Simulation summary

HfV3C4 in #221 / LDA / E_form -0.50 eV atom⁻¹
VTa2 in #164 / AM05 / calculated band gap 0.00 eV